Compound  Space group  Method  Mean density of states in a window of roughly ±0.2 eV centred on E_F [states/eV per atom]
CaNbS3  Pm-3m, #221  DFT (PBEsol)  0.279